r2SCAN predicts that Ti4NbB6 [Cmmm] has a formation energy of -0.92 eV per atom. r2SCAN gives Ca3Y2TaN6 [C2/m] a total spin magnetization with SOC of 0.39 μB per formula unit. HSE06 gives CaUGe2O7 [C2] a theoretical VBM–CBM gap of 3.14 eV. r2SCAN predicts that TiPd5Cu2 [I4/mmm] has a magnitude of the Cu quadrupole coupling constant of 0.990 MHz and a Cu NQR frequency ν_NQR (highest line) of 0.495 MHz. HSE06 gives LiSr2BiO [P4/mmm] a theoretical VBM–CBM gap of 0.48 eV. r2SCAN gives Co5Pt4 [I4/mmm] a resistivity–mean free path product along the worst axis of 11.7 ×10⁻¹⁶ Ω m² and a degree of transport spin polarisation of 65 %. r2SCAN predicts that Ti3Pd4In [Pmma] has a Bader partial charge averaged over Ti sites of 1.34 e, a Bader partial charge averaged over Pd sites of -1.09 e and a Bader partial charge averaged over In sites of 0.32 e. r2SCAN gives SrMg [C2/m] a perceptual lightness L* of 84, a CIE a* of 4, a b* of 4 and a C* value in CIELAB color space of 5.